Ga-Zn-O in the amorphous phase (Ga:Zn at. ratio 5:1), O atom (bonded to 3 Ga at 1.81 to 1.92 Å), undefected host, quenched structure no. 7 | r2SCAN with semicore states (remark: such values missed their lab check; a learned potential made the glass) | quadrupole coupling C_Q of ¹⁷O: 4.83 MHz
wurtzite Al0.75Sc0.25N with As on 2.08% of the anion sites, stress-free, one quasi-random Al36Sc12N47As cell, lowest unconstrained path found for polarization reversal in 48 formula units | HSE06 on r2SCAN+rVV10 geometries (remark: not checked against measurements) | switching barrier: 65.0 meV per formula unit
zincblende GaP (space group F-43m), arsenic incorporated on the gallium sublattice (AsGa), total magnetic moment 0 μB for q = 0 and 1 μB for q = -1 | DD-r2SCAN | mass-weighted displacement ΔQ between the charge states (0/-1): 5.05 amu^½ Å | largest displacement of an atom between the charge states (0/-1): 0.54 Å
4H-SiC (space group P63mc), B on C's site next to B on Si's site, 4H polytype, charge -1, Cs symmetry, local vibrational mode: the only one, mainly a stretch of C-B, in a phonon gap | HSE06 at r2SCAN's lattice (remark: its lab check passed, but had no case like this) | harmonic wavenumber: 730 cm-1